tetragonal Ti₄Pd (space group I4/mmm, #139), Nb incorporated on the Ti sublattice (next to 1 Pd and 13 Ti), substituted fraction x = 1/20 by HSE06 hybrid DFT => mean density of states in a window of roughly ±0.4 eV centred on E_F 0.712 states/eV per atom
L12 FePd3 (space group Pm-3m), Na substituting for Pd, 1 in 24 by GGA-PBEsol => mean density of states in a window of roughly ±0.4 eV centred on E_F 1.009 states/eV per atom, electron spin polarization in an energy window around E_F -54.70 %, total magnetic moment per cell 32.82 Bohr magnetons, maximum site-projected spin moment 3.293 Bohr magnetons
triclinic ordered PtS₀.₄Se₁.₂Te₀.₄ (space group P1, #1) by HLE17 => mean density of states in a window of roughly ±0.4 eV centred on E_F 0.272 states/eV per atom
monoclinic Ti₆V₂CN₃ (space group Cm, #8), Pb incorporated on the Ti sublattice (site 1 of 6), substituted fraction x = 1/18 by GGA-PBEsol => mean density of states in a window of roughly ±0.4 eV centred on E_F 0.649 states/eV per atom
tetragonal MoPd₉Ag₂ (space group P4/mmm, #123), Cd incorporated on the Ag sublattice, substituted fraction x = 1/4 by HSE06 hybrid DFT => mean density of states in a window of roughly ±0.4 eV centred on E_F 0.576 states/eV per atom
monoclinic Hf₅AlSn₂ (space group C2/c, #15), neutral Hf vacancy defect (15-fold site), calculated in a cell of 32 atoms by r2SCAN meta-GGA => mean density of states in a window of roughly ±0.4 eV centred on E_F 0.761 states/eV per atom
Ti₂AlC MAX phase (space group P6₃/mmc, #194), Sc incorporated on the Ti sublattice, substituted fraction x = 1/16 by MS-B86bl => mean density of states in a window of roughly ±0.4 eV centred on E_F 0.391 states/eV per atom
Zr4AgZn (space group P4/mmm) by BEEF-vdW => mean density of states in a window of roughly ±0.4 eV centred on E_F 0.819 states/eV per atom
orthorhombic Ir₆CoGa₅ (space group Immm, #71), neutral Ga vacancy defect (site 2 of 3), calculated in a cell of 24 atoms by r2SCAN meta-GGA => mean density of states in a window of roughly ±0.4 eV centred on E_F 0.395 states/eV per atom, electron spin polarization in an energy window around E_F -13.50 %, total magnetic moment per cell 4.472 Bohr magnetons, maximum site-projected spin moment 1.942 Bohr magnetons
HfRh2Ga (space group I4/mmm), Pt substituting for Rh, 1 in 16 by BEEF-vdW => mean density of states in a window of roughly ±0.4 eV centred on E_F 0.322 states/eV per atom
trigonal CaY₃Pt₈ (space group P3m1, #156), neutral Y-on-Pt antisite (site 4 of 4), calculated in a cell of 36 atoms by vdW-DF-cx => mean density of states in a window of roughly ±0.4 eV centred on E_F 0.584 states/eV per atom
trigonal Sr₃Ag₂Zn₂P₄ (space group P-3m1, #164), Te incorporated on the P sublattice (3-fold site), substituted fraction x = 1/12 by r2SCAN meta-GGA => mean density of states in a window of roughly ±0.4 eV centred on E_F 0.213 states/eV per atom